Crystal & Symmetry & Theory & Volume [A^3/atom] \\
\hline
LaTh$_2$BiSb$_2$ (lanthanum thorium bismuth antimonide) & P-3m1, #164 & DFT (r2SCAN) & 34 \\
I1 Sr1 Te1 & P2$_1$/c, #14 & r2SCAN+rVV10 & 36 \\